DFT-r2SCAN gives Y2Ru3PtSi4 in P-4m2 a plasma energy ħω_p of 3.97 eV, a √⟨v_F²⟩ of 5.34 ×10⁵ m/s, a ρ·λ of 17.4 ×10⁻¹⁶ Ω m², a lowest Drude plasma frequency of 3.66 eV, a Drude plasma energy (maximum over directions) of 4.53 eV and a ρλ product along the best axis of 14.7 ×10⁻¹⁶ Ω m². DFT-r2SCAN predicts that AcSeF in P63/mmc has a shear modulus μ of 43.1 GPa, a Young's modulus E of 109 GPa, a negative ratio of transverse to axial strain of 0.27, a D_calc of 7.73 g cm⁻³, a bulk modulus of 75.6 GPa and a universal anisotropic index of 0.14. r²SCAN+rVV10 gives USbSe₄ in C2/m a ΔH_f of -0.85 eV per atom. r²SCAN+rVV10 gives defect chalcopyrite In₂ZnSe₄ a mean Bader effective charge Q_B of Zn of 0.80 e, a mean Bader effective charge Q_B of In of 1.12 e and a mean Bader effective charge Q_B of Se of -0.76 e.